Crystal  Space group  System  Theory  net magnetic moment of the simulation cell (spin only) [μB]  Maximum local spin moment [μB]
AlInB2N4  Pmm2  V_Al^{0}, cell size N_atoms = 32  PBEsol  1  0.312